A (100)-oriented surface of lanthanum bismuth oxide LaBiO3 [Pnma] (9.7 Å film) was studied in HSE06, where its calculated smallest valence-to-conduction band gap at the same k-point equals 3.400 eV.
A (010)-oriented surface of cadmium mercury telluride Cd2HgTe3 [Imm2] (13.8 Å film) was studied in HSE06, where its calculated smallest valence-to-conduction band gap at the same k-point equals 1.493 eV.